Ag₁₆Ga₇SbB₈S₃₂ [I4̄] / r2SCANh / calculated E_gap: 1.82 eV
La₃In₂Ga₃O₁₂ [Ia3̄d] / r2SCANh / calculated E_gap: 4.38 eV
NaCaAlSi₂O₇ [P2₁] / HSE06 / calculated E_gap: 6.49 eV
Sr₂LaGa₁₁O₂₀ [Cm] / an optimally tuned hybrid with spin-orbit coupling / calculated E_gap: 5.68 eV
Pb27Ti2WO33 [P1] / HSE06 / calculated E_gap: 0.00 eV
CaMg₂₄Zn₇Te₃₂ [P4̄3m] / HSEsol / calculated E_gap: 2.71 eV
tetragonal SiS₂ [I4̄2d] / HSE06 / calculated E_gap: 4.20 eV
CaZrMn₄Si₄ [P4/mmm] / r2SCAN / calculated E_gap: 0.00 eV
Al₂Si₂O₇ [C2/c] / r2SCAN0 / calculated E_gap: 8.55 eV
GdHfB4 [P6/mmm] / r2SCAN / calculated E_gap: 0.00 eV
SrNiF4 [Cmc21] / HSE06 / calculated E_gap: 6.42 eV
GeSe₂ [Fdd2] / DD-r2SCANH with spin-orbit coupling / calculated E_gap: 2.77 eV; vs experimental value: GeSe2 (amorphous): optical gap = 2.2 eV (optical absorption)
BaCaSi [Pnma] / G0W0 with spin-orbit coupling / calculated E_gap: 0.73 eV
ureyite (NaCrSi₂O₆) / HSE06 / calculated E_gap: 4.82 eV
ZnBeSi₂N₄ [I4̄] / optB86b-vdW / calculated E_gap: 3.55 eV
Tl4V2O7 [P-3m1] / HSE06 / calculated E_gap: 3.26 eV